KH2OBrCl2 (Pc, #7) by DFT (PBEsol) (remark: doubtful) → hole effective mass (harmonic mean over directions) 3.295 m0